Calculated properties

Fe2SnBiO6 (R3), Ir substituting for Fe (3-fold site), 1 in 8; HSE06 (remark: not the ground state); net spin magnetic moment per cell 31 μB; max. atomic spin moment m_s 4.082 μB
Ga4Al2PAs5 (Pm, monoclinic), neutral As vacancy (site 5 of 5), 24-atom cell; PBEsol (remark: doubtful: the moment doesn't fit the electron count, so bands are partly filled on this k-mesh); net spin magnetic moment per cell 0.817 μB; max. atomic spin moment m_s 0.063 μB
CsFeCl4 (Pnma, orthorhombic), neutral Li interstitial, 24-atom cell; r2SCAN; net spin magnetic moment per cell 19 μB; max. atomic spin moment m_s 3.883 μB
Sr4HgPb2 (R-3m), Lu substituting for Sr (7-fold site), 1 in 16; r2SCAN (remark: doubtful: the moment doesn't fit the electron count, so bands are partly filled on this k-mesh); net spin magnetic moment per cell 0.556 μB; max. atomic spin moment m_s 0.058 μB
Ag2ZnCl4 (I-4, tetragonal), Se atom occupying a Cl lattice site, 12.5% Se; B1WC; net spin magnetic moment per cell 1 μB
wurtzite CdTe (P63mc), Zr substituting for Cd, 1 in 18; v2-sregTM (remark: doubtful: the moment doesn't fit the electron count, so bands are partly filled on this k-mesh); net spin magnetic moment per cell 1.758 μB; max. atomic spin moment m_s 0.998 μB
melilite-type Ba2FeGe2O7, Al atom occupying a Ge lattice site, 1 in 8; r2SCAN; net spin magnetic moment per cell 17 μB; max. atomic spin moment m_s 3.576 μB
Ag2VPO6 (C2/m, monoclinic), Hf atom occupying a vanadium lattice site, 1 in 4; PBEsol; net spin magnetic moment per cell 0.999 μB; max. atomic spin moment m_s 0.305 μB
NaMnGe2O6 (C2/c), N substituting for O (4-fold site), 8.33% N; GAM; net spin magnetic moment per cell 7 μB; max. atomic spin moment m_s 3.804 μB
triclinic CuWO4, Ta atom occupying a W lattice site, 1 in 4; r2SCAN (remark: not the ground state; doubtful: two programs disagree under PBEsol); net spin magnetic moment per cell 3.048 μB
tetragonal SrHfO3, Ta atom occupying a Hf lattice site, 12.5% Ta; PBEsol (remark: doubtful); net spin magnetic moment per cell 0.261 μB; max. atomic spin moment m_s 0.069 μB
LiYF4 (I41/a, tetragonal), neutral Y vacancy, 24-atom cell; r2SCAN; net spin magnetic moment per cell 3 μB; max. atomic spin moment m_s 0.493 μB
YF3 (P-3c1), neutral Li interstitial, 24-atom cell; LDA; net spin magnetic moment per cell 0.958 μB; max. atomic spin moment m_s 0.128 μB
hexagonal WSi2, vanadium atom occupying a Si lattice site, 1 in 18; r2SCAN+D3(BJ); net spin magnetic moment per cell 1.1 μB; max. atomic spin moment m_s 1.264 μB
In4Se3S, neutral In vacancy (site 8 of 8) in a sheet, 32-atom cell; PBEsol (remark: doubtful: the cells may differ in a second way, such as a distortion that only some of them made, so their differences needn't come from the stated change); net spin magnetic moment per cell 1 μB; max. atomic spin moment m_s 0.196 μB
CsAsH2 (Cm, monoclinic), neutral Cs vacancy, 48-atom cell; LDA (remark: doubtful: the moment doesn't fit the electron count, so bands are partly filled on this k-mesh); net spin magnetic moment per cell 0.716 μB; max. atomic spin moment m_s 0.042 μB